Simulation summary

r²SCAN+rVV10 predicts that Mg4NiAu2 in R-3m has a density of states within about 0.2 eV of the Fermi energy of 0.337 states/eV per atom.
DFT (PBEsol) gives Zr<sub>4</sub>N in #64 a density of states within about 0.2 eV of the Fermi energy of 0.776 states/eV per atom, a Hill-averaged shear modulus G<sub>H</sub> of 59.70 GPa, a Hill Young's modulus E<sub>H</sub> of 153.5 GPa, a Poisson's ratio (Voigt–Reuss–Hill average) of 0.285, a longitudinal wave speed c<sub>L</sub> in a polycrystal of 5.449 km s⁻¹ and an aggregate shear-wave velocity V<sub>S</sub> of 2.986 km s⁻¹.